DFT results

| Crystal | Symmetry | Case | Theory | Density of states within about 0.2 eV of the Fermi energy [states/eV per atom] |
|---|---|---|---|---|
| tetragonal WSi2 (001) surface | - | 11.7 Å film | revPBE | 0.474 |
| ZrTi2 | P6/mmm | (10-10) surface, 16.1 Å film | DFT (PBEsol) | 1.358 |
| rock salt TiN (001) surface | - | 8.5 Å film | DFT (PBE) | 0.537 |
| NbWSe4 | Pmn21 | sheet, 1 layer | DFT-LDA | 0.475 |